First-principles data

crystal  case  functional  remark  ⁹¹Zr Fermi contact term A$_{iso}$ [MHz]
baddeleyite (ZrO$_{2}$)  C$_{O}$-Y$_{Zr}$ complex, charge +2, spin 1/2, on the O site with 3 Zr at a mean 2.09 Å, about C1 symmetry, nucleus: Zr with 6 O at 2.07 to 2.24 Å and 1 C at 2.31 Å, 2.31 Å from the atom with the most spin  DD-PBE0 on HSE06 geometries  the isotropic part is numerically unsure by about 3 MHz; the isotropic part lacks core polarization  -11.2